hexagonal CoN₂Tc (space group P6̄m2, no. 187)
functional: r2SCAN
heat of formation: 0.01 eV atom⁻¹

PdGaSn (space group F-43m)
functional: r2SCAN
heat of formation: -0.39 eV atom⁻¹